Computed values

Compound & Symmetry & Case & Functional & Valence band maximum below the vacuum level [eV] \\
\hline
SnGeO4 & P2/c & (001) surface, 7.6 Å film & PBE & 7.33 \\